First-principles data

crystal & space group & theory & effective mass of electrons [m₀] \\
\hline
monoclinic CsNa$_{2}$Be$_{6}$(BO$_{3}$)$_{5}$ & C2 & DFT-r2SCAN & 0.58 \\
InVSbF6 & P3 & r²SCAN+U+rVV10 & 0.82 \\
triclinic C$_{17}$H$_{12}$ClNO$_{5}$ & P$\bar{1}$ & r²SCAN+rVV10 & 17.00 \\
monoclinic KCaBeF$_{5}$ & C2/c & DFT-r2SCAN & 0.63 \\